crystal & symmetry & case & functional & result \\
\hline
MgScGaO$_4$ & R3m & +0.5% uniaxial strain along [0001] & DFT-PBE & computed E$_{gap}$ 3.26 eV \\
AlB5N3P3 & Amm2 & - & DFT (LDA) & formation energy per atom -0.25 eV atom⁻¹ \\
SiGe3O8 & Immm & -3% biaxial strain in the (001) plane & DFT-PBE & conduction-band effective mass 0.31 mₑ \\
SrGa2ZrO6 & R32 & - & DFT-PBEsol & reciprocal of the direction-averaged inverse hole effective mass 2.117 mₑ \\
CSi$_5$ & I$\bar{4}$m2 & +1.5% shear strain between [100] and [001] & DFT-PBE & density of states within about 0.2 eV of the Fermi energy 0.057 states/eV per atom \\
Pd$_2$Ni$_2$GeSi$_3$ & Pm & -1% biaxial strain in the (001) plane & BLYP & density of states within about 0.2 eV of the Fermi energy 0.334 states/eV per atom \\
KCuHgI4 & P222 & - & HSEsol & computed E$_{gap}$ 2.04 eV \\
PdNi$_2$ & Immm & - & WC & density of states within about 0.2 eV of the Fermi energy 1.595 states/eV per atom; avg. Fermi velocity v$_F$ 2.508 10⁵ m/s; spin polarization near the Fermi level -80.34 %; maximum site-projected spin moment 0.733 μ_B \\
Ga2BiSe4 & P4/nnc & - & DFT-PBEsol & formation energy per atom -0.52 eV atom⁻¹ \\
barium iron niobate (Ba$_2$FeNbO$_6$) & Amm2 & -1% biaxial strain in the (001) plane & CHGNet 0.3.0 (machine-learned potential) & E$_{strain}$ 1.710 meV/atom; mean biaxial stress (tension positive) -1.966 GPa \\
Ba$_2$NbSnO$_6$ & P4/mmm & - & DFT-PBE & density of states within about 0.2 eV of the Fermi energy 0.071 states/eV per atom \\
vanadium(II) chloride (VCl$_2$) & C2/m & +2.25% biaxial strain in the (001) plane, other dimensions held & PBE+D3(BJ) & mean nearest-neighbor separation 2.463 Å; minimum first-shell distance around V 2.463 Å; distance from vanadium to the furthest atom in its first coordination sphere 2.479 Å \\